Computed values

An Ag(i) center in m-hafnia (charge 0, spin 1/2, about C1 symmetry, nucleus: O with 4 Hf at 2.11 to 2.32 Å, 2.9 Å from the atom with the most spin) was studied in DFT-HSE06 (remark: this charge is never the stable one), where its p-projected spin magnetization within the atom's PAW sphere equals 0.030 electrons.